Computed values

Compound & Symmetry & System & Functional & Remark & Result \\
\hline
a single B adatom on Nb(110) & - & - & RPBE & not checked against measurements; the adatom is metastable, as it's lower once it enters or rearranges the surface & E$_{ads}$ (vs. isolated atom, negative = bound) -5.728 eV \\
non-crystalline HfSiO$_{4}$ & - & reaction Hf-O + H2S → Hf-SH + H-O of one molecule with one Hf-O bond, at one 2.07 Å bond picked as typical, with the attacked Hf bonded to 6 O, and the leaving O to 1 Si and 2 Hf at angles of 100° and 141° to the bond, before the molecule comes & r²SCAN+rVV10 & a learned potential made the glass & net atomic charge on the attacked Hf (Bader) 2.69 e; QTAIM charge of the leaving O atom -1.43 e \\
amorphous oxide with a metal composition of In:Ga:Zn = 2:3:1 & - & Ga atom (neighbours O at 1.85, 1.87, 2.11 and 2.16 Å; H at 1.60 Å; nearest metal Ga at 3.30 Å; 1.6 Å from the defect) at an O vacancy holding one H (charge +1; as H on metal; the missing O was bonded to 2 In and 2 Ga; nearest metals Ga at 1.9 Å, Ga at 2.4 Å, In at 2.4 Å, In at 2.8 Å and In at 3.4 Å) & r²SCAN ΔSCF & not checked against measurements; a learned potential made the glass; without the cell's charged background, about 0.2 eV higher per unit of positive charge & ΔBE(Ga 2p) relative to the Ga mean in the defect-free film 0.18 eV \\
amorphous Si4O5N2 & - & reaction Si-O + HCl → Si-Cl + H-O of one molecule with one Si-O bond, at one 1.63 Å bond picked for a low transition state, with the attacked Si bonded to 3 O and 1 N, and the leaving O to 2 Si at an angle of 131° to the bond, in the product & r²SCAN+rVV10 & a learned potential made the glass; the attacked bond doesn't fully break & net atomic charge on the attacked Si (Bader) 3.17 e; QTAIM charge of the leaving O atom -1.53 e; Bader effective charge of the Cl atom originating from the molecule -0.76 e; Bader charge q(H) of the transferred atom 0.68 e \\
hydroxylated (0001) surface of α-quartz SiO$_{2}$ with 9.7 geminal silanol groups nm⁻² & - & etch step (*O)SiF3 + HF(g) + NH3(g) → *OH + NH3(g) + SiF4(g) (HF breaking the last Si-O back bond, with NH3 as the proton's relay; once the site has reacted with 1 HF), 1.44 nm² cell & rev-vdW-DF2//r²SCAN+rVV10 & r2SCAN+rVV10 missed its lab check on barriers; a barrierless path may exist; a lower path may exist & activation barrier from an intermediate 1.35 eV; saddle-point energy relative to the separated reactants -0.33 eV; transition-state energy relative to the adsorbed products 1.02 eV; highest overall barrier between any state and a later state, with the desorption step counted 1.35 eV \\
(-111)-oriented monoclinic HfO$_{2}$ with a hydroxylated surface holding 2.3 terminal OH, 2.3 bridged OH and 2.3 H$_{2}$O per square nanometre & - & C atom (bonded to 3 H and N; one of 8 alike) of intact adsorbed Hf(NMe2)4, coverage 0.76 per nm² & HSE06 ΔSCF on r²SCAN+rVV10 geometries & its lab check passed, but had no case like this; at best metastable, as a reacted form is lower; a bond of the surface opens & E$_{B}$(C 1s) (adsorbate-free surface E$_{vac}$ = 0, calibrated to one experimental line) 290.09 eV \\
InAl$_{3}$P$_{4}$ & P-43m & Na at the Al position, an ordered alloy & DD-RSH-CAM & a charge may not be stable & transition level (+4/+1) above E$_{v}$ 0.19 eV; transition level (+4/+1) below E$_{c}$ 2.36 eV \\
wurtzite AlN & P63mc & O on N's site next to Zr on Al's site, charge +1, spin 1/2, about Cs symmetry, nucleus: Zr with 4 N at 2.04 to 2.69 Å and 1 O at 2.20 Å, part of the defect and with the most spin & PBEsol on HSE06 geometries & - & net unpaired spin inside the atomic Voronoi polyhedron 0.576 electrons \\
IrO$_{2}$ & P4$_{2}$/mnm & interstitial C atom, most stable site, C takes a site of O and pushes that atom out, C next to 1 O, host O displaced off the lattice sites, C taken from diamond & r2SCAN & not checked against measurements & dissolution energy neglecting zero-point vibrations 3.93 eV \\
gaseous 2-C4F6 & - & name: hexafluoro-2-butyne & binary-encounter-Bethe (BEB) theory on G0W0 levels//ωB97X-D3(BJ) & not checked against measurements & total ionisation cross section σ$_{ion}$ for 200 eV electrons 11.6 Å²; total ionisation cross section σ$_{ion}$ for 500 eV electrons 7.67 Å²; total ionisation cross section σ$_{ion}$ for 1000 eV electrons 4.88 Å² \\
amorphous In$_{2}$O$_{3}$ (a-In$_{2}$O$_{3}$) & - & O atom (bonded to 3 In; 3.27 Å from the defect) (the higher in coupling of 2 such) at interstitial H (charge -1; as a hydroxyl; nearest metals In at 2.7 Å, In at 2.8 Å, In at 2.9 Å, In at 3.2 Å and In at 3.7 Å) & LAK on r²SCAN geometries & such values missed their lab check; a learned potential made the glass; metals trap two of the electrons, and in HSE06 such forms are almost never as stable as charge +1 & ¹⁷O quadrupole coupling C_Q (eQV_zz/h) 5.80 MHz \\
gaseous Ni(OH)(hfac) & - & name: (hexafluoroacetylacetonato)(hydroxo)nickel & r²SCAN-D4//ωB97X-D3(BJ) & the singlet is spin-contaminated, so the true gap is probably about twice this & triplet-to-singlet electronic energy change 0.34 eV \\
gaseous Re(SiCl3)Cl4 & - & - & ωB97M-V//ωB97X-D3(BJ) & - & 2S+1 (ground state) 3 \\
Si$_{28}$B$_{24}$N$_{54}$C$_{8}$H$_{10}$ model of amorphous SiBCN with 8 at.% hydrogen & - & reaction Si-C + CH3OH → Si-OCH3 + H-C of one molecule with one Si-C bond, at one 1.82 Å bond picked for a low transition state, with the attacked Si bonded to 3 N and 1 C, and the leaving C to 1 B and 2 Si at angles of 106° and 133° to the bond & rev-vdW-DF2 on r²SCAN+rVV10 geometries & the same calculation in r2SCAN+rVV10 missed its lab check on reaction energies; the glass is a bond-switching model; other bonds change too; this glass's gap and easiest reactions may be those of defects; the attacked bond doesn't fully break; counted from a lower form of the glass & E(product) − E(empty glass) − E(free molecule) -0.88 eV \\
a Ge dangling bond (backed by two Ge and one O) near the interface of GeO2 on Ge(001) & - & 0.9 Å into the Ge from interface 1, total charge 0, reaction: Ge-F + H2O → Ge-OH + HF & RPBE + transition-state theory with a kT/h prefactor & one path at one site in one model; not checked against measurements & decadic logarithm of the forward rate constant in 1/s, corrected for zero-point energy, at 125 °C 4.7; decadic logarithm of the forward rate constant in 1/s, corrected for zero-point energy, at 400 °C 8.3; zero-point-corrected log10 of the reverse reaction rate in s⁻¹ at 125 °C 4.5; zero-point-corrected log10 of the reverse reaction rate in s⁻¹ at 400 °C 8.2 \\
As dangling bond backed by one each of Al, Ga and In, with an O atom added, near the interface of Al$_{2}$O$_{3}$ on As-terminated In$_{0.5}$Ga$_{0.5}$As(001) & - & 0.8 Å into the In0.5Ga0.5As from interface 2, the lower As-terminated (001) face of In0.5Ga0.5As against Al2O3 & HISS & one site in one model; the site was built around H, so may be tight; a lower structure may be missing; the passivant also bonds to other atoms; not checked against measurements & binding energy E$_{b}$ referenced to an isolated O atom, positive for a bound state, with the defect charge unchanged at -1 6.04 eV; E$_{b}$ vs. free O atom (E$_{F}$ = E$_{c}$ of In$_{0.5}$Ga$_{0.5}$As, > 0 if bound) 6.04 eV \\
Hf$_{0.5}$Zr$_{0.5}$O$_{2}$/SiO$_{2}$ (IL)/Si(001) & - & Si atom (bonded to 4 O at 1.62 to 1.75 Å; 2.5 Å from the defect's centre; 1.7 Å into the amorphous SiO2 from the Si/SiO2 interface at the channel's lower face) at an O vacancy (charge +2; 1.7 Å into the amorphous SiO2 from the SiO2/Hf0.5Zr0.5O2 interface nearest the channel's lower face) in a stack & r²SCAN ΔSCF on HSE06 geometries & atoms' shifts narrowly missed their lab check; one small model of the interface; a final state kept from drawing electrons into an empty level; the frozen core made Si's shifts 12% too large in test molecules; not converged with the cell's size & Si 2p binding energy shift with respect to the same atom without the defect 0.76 eV \\
Ruddlesden-Popper-type Sr$_{4}$Hf$_{3}$O$_{10}$ & - & (001) film at 0% biaxial strain, space group P21/c & PBEsol & not checked against measurements; the Ruddlesden-Popper cell can't hold tilts that may lower it & frequency of the lowest optical mode at Γ in the 34-atom cell without LO-TO splitting 58 cm-1; frequency of the hardest optical Γ mode in the 34-atom cell with no LO-TO correction 805 cm-1 \\
the gas-phase insertion CuCl + SiHCl → Cu(SiHCl2) & - & - & PW6B95-D3(BJ)//ωB97X-D3(BJ) & the same calculation in ωB97M-V missed its lab check on transition metals' reaction enthalpies & enthalpy change from reactants to products at 298 K -227.8 kJ mol⁻¹ \\
the reaction Ni(tmeda)Cl2* → Ni(CH3N(CH2)CH2CH2N(CH3)CH3)Cl2* + H* on Al-terminated NiAl(100) & - & tmeda: tetramethylethylenediamine & optB88-vdW//rev-vdW-DF2 & the same calculation in rev-vdW-DF2 missed its lab check; the program warned about an electronic state; the barrier may be far too high, as the path may not begin at the reactant's lowest pose; it probably has a faster way to split & forward barrier E$_{a}$,fwd, referenced to the adsorbed reactant 1.56 eV; apparent activation energy relative to the gas-phase reactant -3.76 eV \\
ZrSSe/SnS$_{2}$ van der Waals bilayer midway between AbC AbC and AbC BcA stacking, upper ZrSSe layer with Se facing SnS$_{2}$, S facing vacuum and Zr in between & - & sites lettered from the bottom, anions in capitals, strained to a common lattice & optB86b-vdW & not checked against measurements & potential step (top vacuum minus bottom vacuum) 48.4 mV \\
gaseous SeH(SMe) & - & name: hydrido(methanethiolato)selenium & binary-encounter-Bethe (BEB) theory on G0W0 levels//ωB97X-D3(BJ) & not checked against measurements & total ionisation cross section σ$_{ion}$ for 70 eV electrons 12.1 Å²; total ionisation cross section σ$_{ion}$ for 100 eV electrons 11.2 Å²; total ionisation cross section σ$_{ion}$ for 200 eV electrons 8.40 Å²; total ionisation cross section σ$_{ion}$ for 500 eV electrons 4.69 Å²; total ionisation cross section σ$_{ion}$ for 1000 eV electrons 2.79 Å² \\
non-crystalline Hf$_{2}$Si$_{2}$O$_{5}$N$_{2}$ & - & reaction Si-O + H2 → Si-H + H-O of one molecule with one Si-O bond, at one 1.59 Å bond picked as typical, with the attacked Si bonded to 2 O and 2 N, and the leaving O to 1 Si and 1 Hf at an angle of 171° to the bond & r²SCAN+rVV10 & a learned potential made the glass; other bonds change too; the attacked bond doesn't fully break & ZPE(TS) − ZPE(free gas) − ZPE(empty glass) 0.13 eV \\
(001)-oriented anatase TiO$_{2}$ after surface hydroxylation (4.7 × 10¹⁴ terminal OH groups/cm²) & - & C atom (in C2H6Al; bonded to 3 H and Al; C-Al 1.95 Å) of the adsorbed product of the step O-H* + AlMe3 → O-AlMe2* + CH4, coverage 0.78 per nm² & r²SCAN ΔSCF on r²SCAN+rVV10 geometries & its lab check passed, but had no case like this; the real surface's full reconstruction is left out; the product may have lower forms & E$_{B}$(C 1s) (adsorbate-free surface E$_{vac}$ = 0, calibrated to one experimental line) 288.02 eV \\